Calculated properties

- gas-phase reaction Sb(OEt)3 + H2O → Sb(OH)(OEt)2 + EtOH: r2SCAN-D4//PBE0-D3(BJ) (remark: not checked against measurements; the barrier from the reactants' complex may be much higher) single-step enthalpy of the transition state relative to separated reactants at 298 K 25.0 kJ/mol
- (011̄2) InF₃ surface, reaction InBr* + 2 F* → In vacancy + InF2Br(g) at a top In atom (originally bonded to 6 F), 1.17 nm² cell: r2SCAN+rVV10 (remark: not checked against measurements) E_des(etch product) 4.69 eV
- NH₂/NH-terminated β-Si₃N₄(0001) (6.0 NH₂ nm⁻², 6.0 NH nm⁻²), band of the rock of CH3 bonded to Si (mixed with the antisymmetric Si-C stretch of CH3 bonded to Si; the 2nd highest in wavenumber of 3 such; 2 modes per cell) at the reacting site after the step N-H* + SiMe2(NMe2)2 → N-SiMe2(NMe2)* + HNMe2, 1.5 nm² cell: r2SCAN+rVV10 (remark: such values missed their lab check in r2SCAN+rVV10; the product may have lower forms) harmonic wavenumber of the lowest mode in the band 750 cm⁻¹, harmonic vibrational frequency of the band's highest mode 782 cm⁻¹
- surface step BHOC(CH₃)(CHC(CH₃)(O))* → BOC(CH₃)(CHC(CH₃)(O))* + H* on the Cu(111) surface: r2SCAN+rVV10//rev-vdW-DF2 (remark: the same calculation in rev-vdW-DF2 missed its lab check) activation energy from the adsorbed reactant 0.37 eV